We ran LDA on Bi (P4/nmm) (at 3 GPa) and found that its lowest ω_opt(Γ) (< 0 if imaginary) is 15.54 cm⁻¹.
We ran SevenNet-l3i5 (machine-learned potential) on BaGa2Al2 (C2/m, monoclinic) and found that its lowest ω_opt(Γ) (< 0 if imaginary) is 42.91 cm⁻¹.
We ran PET-OMat-S (machine-learned potential) on Ge3C (P63mc, hexagonal) and found that its lowest ω_opt(Γ) (< 0 if imaginary) is 55.51 cm⁻¹.
We ran r2SCAN on alpha-Hg3S2Cl2 (at p = 1 GPa) and found that its lowest ω_opt(Γ) (< 0 if imaginary) is 28.75 cm⁻¹.
We ran PBEsol on PbSi5 (P3m1) and found that its lowest ω_opt(Γ) (< 0 if imaginary) is 49.53 cm⁻¹.
When NbGe2 (Cmcm) is calculated with PET-OMAD-S (machine-learned potential), the lowest ω_opt(Γ) (< 0 if imaginary) is 66.63 cm⁻¹.
When ordered AlP0.5As0.25Sb0.25 (P-42m, tetragonal) is calculated with PBEsol, the lowest ω_opt(Γ) (< 0 if imaginary) is 81.73 cm⁻¹.
We ran r2SCAN on an atomically thin sheet of gallium nitride and found that its lowest ω_opt(Γ) (< 0 if imaginary) is 290.1 cm⁻¹.
When VZn2Al (P4/mmm, tetragonal) is calculated with LDA, the lowest ω_opt(Γ) (< 0 if imaginary) is 167.7 cm⁻¹.
We ran PBE on TaAl (P4/mmm, tetragonal) (-1% uniaxial deformation along [001]) and found that its lowest ω_opt(Γ) (< 0 if imaginary) is 213.2 cm⁻¹.
When ordered Ga0.5Al0.5P (R3m, rhombohedral) is calculated with PBE, the lowest ω_opt(Γ) (< 0 if imaginary) is 93.76 cm⁻¹.
We ran PET-OMAD-S (machine-learned potential) on Ni3Au2Cd3 (Pmmm, orthorhombic) (-0.8% isotropic strain within the (001) plane) and found that its lowest ω_opt(Γ) (< 0 if imaginary) is 60.66 cm⁻¹.
When NbMo2 (P-3m1) is calculated with PBEsol, the lowest ω_opt(Γ) (< 0 if imaginary) is 204.0 cm⁻¹.
When cesium tellurium iodide (Fm-3m, cubic) is calculated with PBEsol, the lowest ω_opt(Γ) (< 0 if imaginary) is 12.63 cm⁻¹, the average high-frequency dielectric constant is 5.939, the static refractive index n(0) averaged over directions is 2.437 and the optical anisotropy Δn (ne − no) is 0.000.
We ran PBE on Cu2ScAlO4 (C2/m) (on the lattice of Cu2InAlO4) and found that its lowest ω_opt(Γ) (< 0 if imaginary) is 89.83 cm⁻¹ and its average high-frequency dielectric constant is 5.717.
When an atomically thin sheet of ordered AlSe0.5S0.5 (strained +3% along both in-plane axes) is calculated with PBEsol, the lowest ω_opt(Γ) (< 0 if imaginary) is 71.36 cm⁻¹.